r2SCAN predicts that the (10-10) surface of BaLaZn2Ge2 in P-3m1 (ending in ZnGe over BaLa) has a surface energy of 1.23 J/m2.